First-principles data

* tetragonal LiFe2P2 [P-4m2]: r²SCAN net moment 0.00 μB per atom
* hexagonal Zr3N4 [P63]: GGA-PBE net moment 0.00 μB per atom
* FeRe2O8 [C2/m]: HSE net moment 0.00 μB per atom
* LiCrCl3 [Cc]: r²SCAN+U net moment 0.80 μB per atom
* tetragonal Li2Ba2Ca [I4/mmm]: r²SCAN net moment 0.11 μB per atom
* triclinic Y5Sc3O12 [P-1]: r²SCAN net moment 0.00 μB per atom
* KCoCrF6 [F-43m]: r²SCAN+U net moment 0.67 μB per atom
* rhombohedral RbK2RhF6 [R3]: r²SCAN net moment 0.00 μB per atom